Crystal & Space group & Functional & Result \\
\hline
ordered YGa$_{0.5}$Al$_{1.5}$ & Pmm2 & r2SCAN & wavelength (dip in reflectance) 670 nm; reflectance (dip in reflectance) 51 % \\
yttrium palladium sulfide (YPd$_5$S) & P4/mmm & r2SCAN & absorption of a small sphere in water (400 to 700 nm) 16 μm²/μm³; absorption of a small sphere in water (700 to 1350 nm) 4.3 μm²/μm³ \\
Y$_8$Ga$_3$Te$_4$Se & R$\bar{3}$m & r2SCAN+rVV10 & resistivity times mean free path along worst axis 62.4 ×10⁻¹⁶ Ω m² \\
SrLaSn$_6$ intermetallic & P4/mmm & r2SCAN & nearest neighbours (La–Sn) 3.40 Å; nearest neighbours (Sn–Sn) 3.40 Å; nearest neighbours (Sr–Sn) 3.40 Å \\
K2CeBiSe4 & P2/m & r2SCAN+rVV10 & field gradient Vzz (Bi) 4.47 ×10²¹ V/m²; field gradient's asymmetry (Bi) 0.76; quadrupole coupling size (Bi) 45.6 MHz; highest NQR line (Bi) 7.24 MHz \\
Mg$_6$AuZn intermetallic & I4/mmm & r2SCAN & states at Fermi level with spin-orbit coupling 0.31 per eV per atom \\
Th2AuSi3 & P-6m2 & r2SCAN & electrons per atom (filled shells, Si 3p) 2.8; band centre from the Fermi level (filled shells, Si 3p) -3.56 eV \\
cesium erbium sulfide (CsErS$_2$) & R$\bar{3}$m & r2SCAN+rVV10 & hole mass (in the ab plane) 0.65 m_e; hole mass (along c) 4.9 m_e \\
Ba$_8$PdAu$_2$Zn intermetallic & P2/m & r2SCAN & states at Fermi level with spin-orbit coupling 0.74 per eV per atom \\
NaHg$_5$ intermetallic & Cmmm & r2SCAN & states at Fermi level with spin-orbit coupling 0.33 per eV per atom \\
Ca$_2$Au$_3$Zn$_6$ intermetallic & P$\bar{6}$2m & r2SCAN & field gradient Vzz (Ca) -0.54 ×10²¹ V/m²; field gradient's asymmetry (Ca) 0.00; quadrupole coupling size (Ca) 0.531 MHz; highest NQR line (Ca) 0.114 MHz \\
V$_3$Au intermetallic & Cmmm & r2SCAN & unscreened plasma energy of free electrons 2.82 eV; lowest plasmon 11.11 eV; plasmonic quality −ε1/ε2 at 633 nm 0.10; sunlight absorbed by an opaque piece 38 %; daylight through a 10 nm film 18 %; mean interband ε2 from 800 to 2500 nm 57 \\
Na5Ni2(CO3)2(PO4)2 & Pm & r2SCAN+U shifted to the HSE06 gap & refractive index at 589 nm (at 34° from b) 1.44; refractive index at 589 nm (at 46° from c) 1.75; refractive index at 589 nm (at 45° from c) 1.75 \\
manganese indium aluminum telluride (MnInAlTe$_4$) & I$\bar{4}$ & r2SCAN+rVV10 & electron density of states mass 0.49 m_e; effective density of conduction states at 300 K 8.7e+18 per cm³; distance to the next conduction band of its spin 0.48 eV; hole mass 1.6 m_e; hole density of states mass 2.2 m_e; effective density of valence states at 300 K 8.2e+19 per cm³ \\
Mg6Pd5Zn & Immm & r2SCAN & volume 16 Å³ per atom \\
lithium iron oxide (Li$_6$Fe$_5$O$_{12}$) & C2 & HSE06 & calculated band gap 1.4 eV \\